## Cu1 K1 S3 Ti1 in Cmcm
hybrid DFT (HSE06) results
calculated E_g: 0.6 eV

## Li2SrF4 in I422
DFT (r2SCAN) results
enthalpy of formation: -3.5 eV per atom

## Pb1 S2 Zn1 in Pnma
DFT (r2SCAN) results
static dielectric constant: 14

## B1 Be3 Si2 Zr3 in P-62m
phonons alone in r2SCAN, at 300 K results
r2SCAN electron mean free path at 300 K: 14.5 nm